At the AM05 level, ordered In₀.₆Al₀.₄Sb₀.₄As₀.₆ in #44 (remark: doubtful: it includes the strain energy of another functional's geometry) shows a formation energy per atom of -0.20 eV atom⁻¹.
According to BLYP, Hf8Ru3Ni in P4/mmm (remark: doubtful: it includes the strain energy of another functional's geometry) has a formation energy per atom of -0.44 eV atom⁻¹.
At the HSE06 level, Au₇AgCoSn₃ in #44 (remark: doubtful: it includes the strain energy of another functional's geometry) shows a formation energy per atom of -0.01 eV atom⁻¹.
According to LAK, HfPtSSe₃ in #6 (remark: doubtful: it includes the strain energy of another functional's geometry) has a formation energy per atom of -0.91 eV atom⁻¹.
At the MACE-MPA-0 (machine-learned potential) level, Ca2SnTe3 in P-3m1 shows a formation energy per atom of -1.20 eV atom⁻¹.
At the SevenNet-l3i5 (machine-learned potential) level, Ge₃SiC in #8 shows a formation energy per atom of 0.32 eV atom⁻¹.
At the rMS-RPBEl level, AgSn₂InTe₄ in #10 (remark: doubtful: it includes the strain energy of another functional's geometry) shows a formation energy per atom of -0.21 eV atom⁻¹.
According to PBEsol, Ag₂HgZrS₂Te₂ in #5 has a formation energy per atom of -0.39 eV atom⁻¹.
According to HSE06, ScCoBC in #25 (remark: doubtful: it includes the strain energy of another functional's geometry) has a formation energy per atom of -0.19 eV atom⁻¹.
At the r2SCAN level, ordered Nb₂WSi₁.₅Ge₀.₅ in #71 shows a formation energy per atom of -0.46 eV atom⁻¹.
According to PBEsol, Zr₆PdSn in #143 has a formation energy per atom of -0.41 eV atom⁻¹.
At the PBEsol level, Al13P2 in R-3m shows a formation energy per atom of 0.22 eV atom⁻¹.